Computed values

formula	case	theory	remark	activation energy from the adsorbed state [eV]	transition state energy ETS referenced to the free reactants [eV]	reverse activation energy relative to the adsorbed products [eV]
SiO2(101) surface in the α-cristobalite phase with a silanol number of 4.9 OH/nm² (single silanols)	etch step (*O)3Si(SH) + HF(g) + H2O(g) → (*O)2SiF(SH) + *OH + H2O(g) (HF breaking the Si-O back bond, with H2O as the proton's relay), 1.63 nm² supercell	HSE06-D3(BJ)//r2SCAN+rVV10 with a ωB97M-V cluster correction	r2SCAN+rVV10 missed its lab check on barriers	1.41	0.16	0.18